Simulation summary

According to r²SCAN with independent particles and HSE06's gap, where absorption reaches 1 per μm, LiSrB<sub>3</sub>S<sub>6</sub> in Cc (remark: by direct transitions alone, 0.11 eV above the indirect gap) has a photon energy at α = 1 × 10⁴ cm⁻¹ of 4.03 eV.

At the r²SCAN with independent particles and G0W0's gap, where absorption reaches 1 per μm level, BaSnH in P2<sub>1</sub>/m (gap: G0W0, wavelength: 1064, thickness: 500) (remark: by direct transitions alone, 0.52 eV above the indirect gap) shows a photon energy at α = 1 × 10⁴ cm⁻¹ of 1.02 eV.